DFT results

Formula	Theory	Remark	Result
MoO2(C2H4)I adsorbate on Mo(110)	r2SCAN+rVV10//rev-vdW-DF2	the same calculation in rev-vdW-DF2 missed its lab check	formation energy (against Mo(s), CH4(g), HI(g), H2O(g) and H2(g)) -3.89 eV
NHN adsorbate on Ir(211)	rev-vdW-DF2	this method missed its lab check	formation energy (against NH3(g) and H2(g)) 0.88 eV